DFT results

Within transition-state theory on rev-vdW-DF2//r2SCAN+rVV10, the reaction Ru(tmm)(CO)3 → Ru(tmm)(CO)2* + CO (Ru(tmm)(CO)3 = tricarbonyl(trimethylenemethane)ruthenium) at a full inhibitor layer of butanethiol (bound by BuSH → C4H9S* + H*; 0.8 per nm²) on bare amorphous HfO2 (1.19 nm² cell, gas at 10 Pa) (remark: not checked against measurements; from a constrained structure, not a true saddle; one patch of a glass that a learned potential made; with estimated vibrations) is found to have a log10 of the rate constant of the reaction from the adsorbed state in s⁻¹ (250 °C) of -7.7.